ordered In0.75Ga0.25Se0.5S0.5 in No. 6, 2D sheet, 2-layer-thick film
functional: HSE06@PBE
calculated direct gap E_g,dir: 1.952 eV

Pb3SnS4 (lead tin sulfide) in No. 166, (10-10)-oriented surface, film thickness 4.8 Å
functional: HSE
calculated direct gap E_g,dir: 1.250 eV

MgAu2F8 (magnesium gold fluoride) in No. 12
functional: r2SCAN+D3(BJ)
calculated direct gap E_g,dir: 2.190 eV

ordered Cd0.5Hg0.5S0.5Se0.5 in No. 31, (100)-oriented surface, film thickness 6.3 Å
functional: HISS
calculated direct gap E_g,dir: 2.677 eV

Ca4BiTe2Br in I4/mmm, (100) surface, 12.5 Å film
functional: HSE
calculated direct gap E_g,dir: 1.969 eV

CaCuBi intermetallic, thin film exposing the (110) face, thickness of about 9 Å, with substitution of the outermost Ca by Mg
functional: HSEsol
calculated direct gap E_g,dir: 0.272 eV

ordered Ge0.75Si0.25 in No. 11, (100)-oriented surface, film thickness: 13.7 Å, termination: H
functional: HSEsol
calculated direct gap E_g,dir: 1.326 eV

GaBN2 in No. 156, (11-20)-oriented surface, film thickness 8.6 Å
functional: AM05
calculated direct gap E_g,dir: 2.326 eV